Calculated properties

1. Zr<sub>2</sub>SeS<sub>3</sub> [C2/m, No. 12], p-type transport: r²SCAN+SOC (remark: The undoped crystal's own electrons and holes change the coefficient by 10 μV/K or more up to 10¹⁹ per cm³ at 900 K, and the second set's often at heavier doping and lower temperature too. Those values hang on the gap, and on giving electrons and holes the same relaxation time. r2SCAN usually makes a gap too narrow. HSE06 gives these bands a gap of 1.26 eV) Seebeck coefficient at 300 K (doping 1e+18 per cm³) 495 μV/K, Seebeck coefficient at 300 K (doping 1e+19 per cm³) 308 μV/K, Seebeck coefficient at 300 K (doping 1e+20 per cm³) 172 μV/K, Seebeck coefficient at 300 K (doping 1e+21 per cm³) 46 μV/K